Al₂O₃ (amorphous, 7.2 surface OH per nm²), Si atom (bonded to C and 3 Cl, and to O of the surface) of intact adsorbed Si(nPr)Cl3, coverage 0.90 × 10¹⁴ cm⁻² by r2SCAN ΔSCF on r2SCAN+rVV10 geometries (remark: its lab check passed, but had no case like this; one small patch, and a learned potential made the glass; the surface is metastable, as it has a lower form; at best metastable, as a reacted form is lower; a bond of the surface opens) → core-level Si 2p3/2 binding energy (from the vacuum level of the adsorbate-free surface, calibrated to one measured line) 107.99 eV
adsorbate-free (111) surface of CoSi₂ with Si/Co/Si as its top three atomic layers, surface Si atom (bonded to 4 Co; 2.9 Å below the surface's top heavy atom; one of 9 alike) by PBEsol ΔSCF on r2SCAN+rVV10 geometries (remark: its lab check passed, but had no case like this) → core-level Si 2p3/2 binding energy (from the Fermi level, calibrated to one measured line) 99.52 eV, core-level Si 2p3/2 binding-energy shift (relative to the substrate's own line) -0.05 eV
p(2×2)-O/Ir(111) (0.25 ML, fcc hollow), Si atom (bonded to 3 H and N; one of 3 alike) of intact adsorbed trisilylamine, coverage 0.98 × 10¹⁴ cm⁻² by RPBE ΔSCF on r2SCAN+rVV10 geometries (remark: its lab check passed, but had no case like this; at best metastable, as a reacted form is lower) → core-level Si 2p3/2 binding energy (from the Fermi level, calibrated to one measured line) 100.60 eV
CH₃-functionalized a-SiO₂ with 4.1 Si-CH₃ sites per nm², surface Si atom (bonded to 3 O, and to O of the adsorbate; 1.5 Å below the adsorbate-free surface's top heavy atom) beside reacted O2 (turned into CH3O2 (with CH3 from the slab, on Si)), coverage 0.69 × 10¹⁴ cm⁻² by HSE06 ΔSCF on r2SCAN+rVV10 geometries (remark: its lab check passed, but had no case like this; one small patch, and a learned potential made the glass; other products may be lower) → core-level Si 2p3/2 binding energy (from the vacuum level of the adsorbate-free surface, calibrated to one measured line) 108.11 eV, core-level Si 2p3/2 binding-energy shift (relative to the substrate's own line) 0.01 eV
clean NiSi(010) slab (Miller indices referred to the Pnma cell with b shortest), surface Si atom (bonded to 4 Ni and Si, and to C of the adsorbate; level with the adsorbate-free surface's top heavy atom) beside intact adsorbed COS, coverage 0.89 × 10¹⁴ cm⁻² by PBEsol ΔSCF on r2SCAN+rVV10 geometries (remark: its lab check passed, but had no case like this; the thin slab distorts; the surface is metastable, as it has a lower form) → core-level Si 2p3/2 binding energy (from the Fermi level, calibrated to one measured line) 99.39 eV, core-level Si 2p3/2 binding-energy shift (relative to the substrate's own line) -0.38 eV
Si0.5Ge0.5(100), with OH on each dimer's Si and H on its Ge, on alternate sides of the row, surface Si atom (bonded to O and 2 Ge, and to O of the adsorbate; 1.1 Å below the adsorbate-free surface's top heavy atom) beside reacted MoO2Cl2 (split into Cl2MoO (on Ge and H) and O (on Ge and Si)), coverage 0.82 per nm² by r2SCAN ΔSCF on r2SCAN+rVV10 geometries (remark: its lab check passed, but had no case like this; one random arrangement of the alloy; other products may be lower) → core-level Si 2p3/2 binding energy (from the vacuum level of the adsorbate-free surface, calibrated to one measured line) 105.20 eV, core-level Si 2p3/2 binding-energy shift (relative to the substrate's own line) 1.57 eV, initial-state part of the Si 2p3/2 shift (relative to the substrate's own line) 0.85 eV, final-state (screening) part of the Si 2p3/2 shift (relative to the substrate's own line) 0.72 eV
Ru(0001), with a quarter layer of O in hcp hollows (2×2), Si atom (bonded to 4 O) of intact adsorbed Si(OEt)4, coverage 0.99 per nm² by PBEsol ΔSCF on r2SCAN+rVV10 geometries (remark: its lab check passed, but had no case like this; the hole is probably overscreened in this small cell) → core-level Si 2p3/2 binding energy (from the Fermi level, calibrated to one measured line) 102.61 eV
clean RuAl(110) surface, Si atom (in SiH; bonded to H, and to 2 Ru of the surface) of reacted SiH2I2 (split into SiH (on Ru), H (on Ru), I (on Ru) and I (on Al and Ru)), coverage 1.00 × 10¹⁴ cm⁻² by RPBE ΔSCF on r2SCAN+rVV10 geometries (remark: its lab check passed, but had no case like this; other products may be lower) → core-level Si 2p3/2 binding energy (from the Fermi level, calibrated to one measured line) 99.35 eV